{"formula": "SiO₂ (amorphous, Si:OH = 6:1, model formula Si₃₆O₇₅H₆)", "case": "reaction Si-O + HBr → Si-Br + H-O of one molecule with one Si-O bond, at one 1.63 Å bond picked for a low transition state, with the attacked Si bonded to 4 O, and the leaving O to 2 Si at an angle of 136° to the bond, with the molecule beside it, before it reacts", "xc": "r2SCAN+rVV10", "remark": "the glass is a bond-switching model", "distance of the departing oxygen atom from the attacked silicon atom [Å]": 1.64, "distance from the molecule-derived Br to the attacked Si site [Å]": 4.29, "separation of the migrating hydrogen from the molecule-derived bromine [Å]": 1.44, "separation between the departing oxygen and the hydrogen being transferred [Å]": 1.83}